DFT results

compound, symmetry, system, functional, quadrupole coupling eQVzz/h of ⁶⁹Ga [MHz], net spin on the atom (in its Voronoi cell) [electrons]
wurtzite GaN, P63mc, "Cr on Ga's site, charge +1, spin 1, about C3v symmetry, nucleus: Ga with 4 N at 1.93 to 2.00 Å, 3.18 Å from the atom with the most spin, mean of 3 alike", r2SCAN on HSE06 geometries, 17.2, 0.008